{"formula": "monoclinic hafnium oxide", "case": "defect pair of an aluminum-for-hafnium substitution and the copper interstitial (Al_Hf–Cu_i), charge -1, spin 1/2, about C1 symmetry, nucleus: O with 4 Hf at 2.13 to 2.28 Å, 3.04 Å from the atom with the most spin", "xc": "DD-PBE0 on HSE06 geometries", "remark": "this charge is never the stable one", "isotropic hyperfine parameter a for ¹⁷O [MHz]": -12.8, "¹⁷O dipolar hyperfine coupling T (A∥ = a_iso + 2T) [MHz]": -7.01, "oxygen-17 quadrupole coupling constant (QCC) [MHz]": -0.37, "local spin population from Voronoi analysis [electrons]": 0.068}
{"formula": "HZO (HfZrO4)", "sg": "Pc", "case": "cobalt-for-hafnium substitution (CoHf), polar orthorhombic phase, Hf and Zr in alternate (001) planes, charge 0, spin 5/2, about C1 symmetry, nucleus: O with 1 Co at 1.96 Å and 2 Zr at 2.05 to 2.17 Å, 1.96 Å from the atom with the most spin", "xc": "r2SCAN on HSE06 geometries", "remark": "a lower, rearranged state exists; in a test radical the isotropic part was over 25% off the all-electron value", "isotropic hyperfine parameter a for ¹⁷O [MHz]": -15.8, "¹⁷O dipolar hyperfine coupling T (A∥ = a_iso + 2T) [MHz]": -4.33}
{"formula": "monoclinic zirconia", "case": "defect pair of a germanium-for-zirconium substitution and a vacant oxygen site (GeZr–VO), charge -1, spin 1/2, on the O site with 3 Zr at a mean 2.09 Å, about C1 symmetry, nucleus: O with 3 Zr at 2.07 to 2.13 Å, 2.69 Å from the atom with the most spin", "xc": "HSE06", "isotropic hyperfine parameter a for ¹⁷O [MHz]": -26.7, "¹⁷O dipolar hyperfine coupling T (A∥ = a_iso + 2T) [MHz]": -3.41, "oxygen-17 quadrupole coupling constant (QCC) [MHz]": 0.90, "EFG asymmetry parameter η": 0.45, "local spin population from Voronoi analysis [electrons]": 0.031, "integrated s spin density inside the atomic PAW sphere [electrons]": 0.003}
{"formula": "corundum (alumina)", "case": "iridium-for-aluminum substitution (IrAl), charge -2, spin 1, about C3 symmetry, nucleus: O with 4 Al at 1.84 to 2.00 Å, 4.87 Å from the atom with the most spin, mean of 3 alike", "xc": "PBEsol on HSE06 geometries", "remark": "this charge is never the stable one", "isotropic hyperfine parameter a for ¹⁷O [MHz]": -2.26, "¹⁷O dipolar hyperfine coupling T (A∥ = a_iso + 2T) [MHz]": -0.40, "oxygen-17 quadrupole coupling constant (QCC) [MHz]": 2.89, "local spin population from Voronoi analysis [electrons]": 0.005}